Simulation summary

## Mn13As12O38H14 [No. 2]
r2SCAN+U+rVV10 results
mass per unit volume: 3.63 g/cm3
formation energy with respect to competing phases: 2 meV/atom

## Rb2TiI6O18 [No. 148]
r2SCAN results
mass per unit volume: 4.83 g/cm3
formation energy with respect to competing phases: -39 meV/atom
cohesive energy of the solid: 3.31 eV per atom

## Sc4CsAs2Te3 [No. 187]
r2SCAN+rVV10 results
mass per unit volume: 5.30 g/cm3
formation energy with respect to competing phases: 45 meV/atom
cohesive energy of the solid: 4.63 eV per atom
D(EF): 0.33 per eV per atom

## Dy6Co2Ga intermetallic [No. 71]
r2SCAN results
mass per unit volume: 8.92 g/cm3
formation energy with respect to competing phases: 17 meV/atom

## skutterudite Ir2Sn3Te3
r2SCAN+rVV10 results
mass per unit volume: 9.08 g/cm3
formation energy with respect to competing phases: -74 meV/atom
cohesive energy of the solid: 4.59 eV per atom

## calcium cadmium beryllium fluoride CaCdBe2F8 [No. 119]
r2SCAN results
mass per unit volume: 3.76 g/cm3
formation energy with respect to competing phases: -1 meV/atom
cohesive energy of the solid: 4.91 eV per atom

## Sr3SiN3 [No. 148]
r2SCAN results
mass per unit volume: 4.35 g/cm3
formation energy with respect to competing phases: 65 meV/atom
cohesive energy of the solid: 4.53 eV per atom

## Fe3Mn4MgLa7O24 [No. 146]
HSE06 results
mass per unit volume: 6.44 g/cm3
formation energy with respect to competing phases: 15 meV/atom